Computed values

r²SCAN+rVV10 gives the band of the Si-O stretch of O bonded to B and Si (mixed with the bend of OH bonded to Si; bend of OH bonded to B; the higher in wavenumber of 2 such; one mode per cell) at the reacting site after the step B-O-H* + Hf(NMe2)4 → B-O-Hf(NMe2)3* + HNMe2 (earlier: BCl3 binds at O-H and loses Cl as HCl, then H2O replaces the grafted group's Cl with OH, releasing HCl (twice)) on α-cristobalite SiO₂(101) surface with 4.9 single silanol groups per nm² (1.6 nm² cell) (remark: not checked against measurements; the product may have lower forms) an infrared band strength per cell for out-of-plane polarisation of 26 km/mol.